Computed values

AlGa3Cu4Se8 (P1, #1), neutral Al antisite on the Cu site (site 4 of 4), supercell size: 32 atoms by GGA-PBEsol -> mean outward NN displacement Δr around the defect 0.018 Å, displacement d_max of the most displaced host atom 0.157 Å